DFT results

Task: estimate the r2SCAN+rVV10 result for NbPdS3 in Pm (no spin).
Answer: theoretical band gap 0.00 eV

Q: What does r²SCAN give for ZrTi2Co in Pnma?
A: The theoretical band gap is 0.00 eV.

Q: What does HSE06 give for hexagonal Cs2S in P6_3/mmc?
A: The theoretical band gap is 2.95 eV.

Task: estimate the r2SCAN+rVV10 result for rhombohedral HfP2S6 in R3.
Answer: theoretical band gap 2.29 eV